Calculated properties

According to band alignment (HSE06, as a correction to r2SCAN+rVV10), tetragonal ordered Hg₀.₂₅Zn₀.₇₅S (110) [No. 121] (against: water) has a height of the HSE06 conduction band edge above the water reduction level at pH 7 of -0.13 eV, a VBM offset below the O₂/H₂O redox level at pH 7 (HSE06) of 1.33 eV and a lower of the HSE06 driving forces for hydrogen and oxygen evolution at pH 7 of -0.13 eV.